Simulation summary

When Zr$_4$N$_3$ in C2/m, no. 12 is calculated with r2SCAN, the reflectivity for light of wavelength 450 nm is 59 %, the reflectivity for light of wavelength 550 nm is 60 %, the reflectivity for light of wavelength 633 nm is 58 % and the reflectivity for light of wavelength 650 nm is 57 %.
We ran r2SCAN on Ca$_2$LaBiO$_6$ in P2$_1$/c, no. 14 and found that its m$_h$* (2° from c*) is 1.4 mₑ, its valence-band hole effective mass at an angle of 2° to a is 4.7 mₑ and its b-axis hole mass m$_h$,b is 4.7 mₑ.
We ran r2SCAN on MgZnSi in Pnma and found that its avg. Bader vol. (Mg) is 6.4 Å3, its avg. Bader vol. (Zn) is 16.2 Å3 and its avg. Bader vol. (Si) is 28.1 Å3.
When C$_{11}$H$_8$Cl$_2$N$_2$O$_2$ in P$\bar{1}$, no. 2 is calculated with HSE06, the theoretical lowest direct bandgap is 3.62 eV and the bandgap calculated with spin–orbit coupling (SOC) is 3.53 eV.
When alpha-KMo$_2$O$_2$(PO$_4$)(P$_2$O$_7$) is calculated with r2SCAN+U, the first-neighbor distance r(P–O) is 1.49 Å, the first-neighbor distance r(Mo–O) is 1.66 Å and the first-neighbor distance r(K–O) is 2.72 Å.
We ran r2SCAN on Y$_3$Pd$_3$Ga$_8$ in C2/m, no. 12 and found that its Y 4d partial density of states at the Fermi level per eV per Y atom is 0.52, its Pd 4d partial density of states at the Fermi level per eV per Pd atom is 0.19, its Ga 4s partial density of states at the Fermi level per eV per Ga atom is 0.037 and its Ga 4p partial density of states at the Fermi level per eV per Ga atom is 0.22.
We ran r2SCAN on CoGa$_4$ in R$\bar{3}$m, no. 166 and found that its formation energy from the elements is -0.1 eV/atom.
When K$_2$InCrBr$_6$ in P2$_1$/c, no. 14 is calculated with r2SCAN+U+rVV10, the formation energy from the elements is -1.3 eV/atom.